1. Fe2CaSi2 (I4/mmm), (101) facet, 10.8 Å film: r²SCAN surface energy per unit area 1.55 J/m^2
2. Ti3RhZn2 (P4mm), (110) surface, 4.4 Å film: SevenNet-0 (machine-learned potential) surface energy per unit area 1.33 J/m^2
3. AlPdY (Pnma), (001) facet, 3.8 Å film: MS1 (remark: doubtful: it includes the strain energy of another functional's geometry) surface energy per unit area 1.33 J/m^2
4. Rb3Li2I5 (Immm), (010) surface, 12.2 Å film: PET-OMAD-S (machine-learned potential) surface energy per unit area 0.10 J/m^2
5. SnAl2Sr3Ge (Imm2), (100) facet, 4.3 Å film: r²SCAN surface energy per unit area 0.79 J/m^2
6. Bi2O2S (Pnnm), (100) facet, 7.6 Å film: GGA-PBEsol surface energy per unit area 0.56 J/m^2
7. AuV2S4 (Imm2), (110) facet, 12.3 Å film: PET-OMAD-S (machine-learned potential) surface energy per unit area 1.13 J/m^2
8. Ca2BiAs (P4/mmm), (110) surface, 10.0 Å film: PET-OMat-S (machine-learned potential) surface energy per unit area 0.43 J/m^2
9. TiSe (Pnma), (110) facet, 9.0 Å film: r2SCAN+SOC (remark: doubtful: it includes the strain energy of another functional's geometry) surface energy per unit area 1.30 J/m^2
10. Ta7Ir6 (R-3m), (10-11) surface, 8.9 Å film: HSE06 (remark: doubtful: it includes the strain energy of another functional's geometry) surface energy per unit area 3.05 J/m^2
11. AlNb4C2P (P-6m2), (11-20) facet, 4.8 Å film: HSE06 (remark: doubtful: it includes the strain energy of another functional's geometry) surface energy per unit area 2.63 J/m^2
12. Sn2PbTe3 (Immm), (100) facet, 11.2 Å film: HSEsol+SOC (remark: doubtful: it includes the strain energy of another functional's geometry) surface energy per unit area 0.40 J/m^2
13. HfY4N5 (I4/m), (110) facet, 21.3 Å film: HSE12s (remark: doubtful: it includes the strain energy of another functional's geometry) surface energy per unit area 1.85 J/m^2
14. Al4NiRh2Ru (P4mm), (110) facet, 10.5 Å film: r²SCAN surface energy per unit area 2.10 J/m^2
15. AlLiRb2H6 (Fm-3m), (110) facet, 5.6 Å film: MACE-MPA-0 (machine-learned potential) surface energy per unit area 0.34 J/m^2
16. Ti4RuPd (P4/mmm), (110) surface, 6.5 Å film: MACE-MPA-0 (machine-learned potential) surface energy per unit area 1.92 J/m^2
17. Al3V2 (P4/m), (100) facet, 9.0 Å film: SevenNet-l3i5 (machine-learned potential) surface energy per unit area 2.13 J/m^2
18. ZnMnCr2F8 (C2/m), (100) facet, 10.2 Å film: GGA-PBEsol (remark: not the ground state) surface energy per unit area 0.50 J/m^2
19. PtLa2Si2 (C2/m), (010) facet, 8.6 Å film: TM (remark: doubtful: it includes the strain energy of another functional's geometry) surface energy per unit area 1.51 J/m^2
20. Zn4Pd2Y (P4_2/mnm), (100) facet, 7.3 Å film: HISS (remark: doubtful: it includes the strain energy of another functional's geometry) surface energy per unit area 1.51 J/m^2
21. CuAg4 (R-3m), (0001) facet, 11.4 Å film: HSE12s (remark: doubtful: it includes the strain energy of another functional's geometry) surface energy per unit area 0.75 J/m^2
22. Pd5Pt (C2/m), (010) facet, 16.5 Å film: HSE06 (remark: doubtful: it includes the strain energy of another functional's geometry) surface energy per unit area 1.59 J/m^2
23. Y2SnC (P63/mmc), (10-10) surface, 12.4 Å film: PET-OMAD-S (machine-learned potential) surface energy per unit area 1.20 J/m^2
24. LiTl2TiCl6 (P-3m1), (10-10) surface, 11.9 Å film: PET-OMat-S (machine-learned potential) surface energy per unit area 0.04 J/m^2